compound & space group & functional & work function [eV] \\
\hline
tetragonal MnCo₅Ga₂(114) slab & I4/mmm & DFT (r2SCAN) & 4.80 \\